First-principles data

Formula & Space group & Functional & Remark & Result \\
\hline
BaSr2Mg & I4/mmm & r2SCAN & metallic, and in good metals electrons carry most of the heat & Pugh ratio (K/G) 1.50; longitudinal sound velocity 2.99 km/s; transverse speed of sound 1.77 km/s; mean sound velocity v_m 1.96 km/s; Debye temperature (Θ_D) 160 K; glass limit of κ_lat 0.27 W/(m K) \\
triclinic C₁₈H₃₀CdN₄O₆S₂ & P1̄, #2 & r2SCAN+rVV10 & - & hole effective mass at 2° from [101̄] 4.0 m0; hole mass 3° off the (010) normal 38 m0 \\
Rh4ZnB3 & Pmmm & r2SCAN & - & Drude plasma energy ħΩ_p 4.80 eV; root-mean-square Fermi velocity 6.01 ×10⁵ m/s; product of electrical resistivity ρ and carrier mean free path λ 13.5 ×10⁻¹⁶ Ω m²; smallest principal plasma frequency 3.56 eV; maximum plasma frequency 5.65 eV; resistivity × MFP along the best axis 9.60 ×10⁻¹⁶ Ω m² \\
hexagonal BaPd₂Au₃ & P6/mmm, #191 & r2SCAN & - & interband ε_2 at 0.5 eV 6.4; interband ε_2 at 0.75 eV 7.4; interband ε_2 at 1 eV 20; interband ε_2 at 1.25 eV 19; interband ε_2 at 1.5 eV 23; interband ε_2 at 2 eV 13 \\
tetragonal Y₅Al₃C₄ & P4/mbm, #127 & r2SCAN & - & stiffness coefficient c11 200 GPa; stiffness coefficient c12 47.0 GPa; stiffness coefficient c13 63.7 GPa; stiffness coefficient c33 227 GPa; stiffness coefficient c44 87.5 GPa; stiffness coefficient c66 68.8 GPa \\
orthorhombic LaTh₃Bi₄ & Cmmm, #65 & r2SCAN+rVV10 & - & Drude plasma energy ħΩ_p 3.91 eV; root-mean-square Fermi velocity 5.54 ×10⁵ m/s; product of electrical resistivity ρ and carrier mean free path λ 18.5 ×10⁻¹⁶ Ω m²; smallest principal plasma frequency 3.88 eV; maximum plasma frequency 3.95 eV; resistivity × MFP along the best axis 18.0 ×10⁻¹⁶ Ω m² \\
tetragonal RbKSrH₄ & I4mm, #107 & r2SCAN+rVV10 shifted to the HSE06 gap & - & refractive index in the long-wavelength limit 1.63; high-frequency dielectric constant ε_∞ 2.65; real refractive index (589 nm) 1.68; long-wavelength refractive-index anisotropy 0.011; refractive-index anisotropy at 589 nm 0.016; Abbe value 17 \\
monoclinic ordered Zr₀.₅Ti₀.₅O₂ & P2₁/c, #14 & r2SCAN & - & Pugh ratio (K/G) 2.03; longitudinal sound velocity 8.64 km/s; transverse speed of sound 4.71 km/s; mean sound velocity v_m 5.25 km/s; Debye temperature (Θ_D) 691 K; glass limit of κ_lat 2.0 W/(m K) \\